DFT results

According to DFT (PBEsol), IrCuAl$_{4}$(1 0 0) (I422) (film thickness 9.0 Å) has a work function Φ of 4.2 eV. According to DFT (PBEsol), beta-tin Si has a density of states N(E) averaged over approximately E$_{F}$ ± 0.4 eV of 0.322 states/eV per atom, a directionally averaged bare plasma frequency of 10.74 eV, a ħω_p,ab of 10.64 eV, a c-axis Drude plasma frequency of 10.93 eV, an orientation-averaged ρλ product of 6.073 10⁻¹⁶ Ω m² and an ab-plane ρ × λ of 6.073 10⁻¹⁶ Ω m². According to r2SCAN meta-GGA, CsRbTl$_{2}$Cl$_{6}$ (F$\bar{4}$3m) has a directional harmonic mean hole mass ⟨1/m$_{h}$*⟩⁻¹ of 0.609 mₑ. At the DFT (PBE) level, a neutral Al self-interstitial in Ga$_{3}$Al$_{3}$As$_{5}$Sb (P3m1) (cell size N$_{atoms}$ = 36) shows a calculated energy gap between occupied and unoccupied states of 0.000 eV.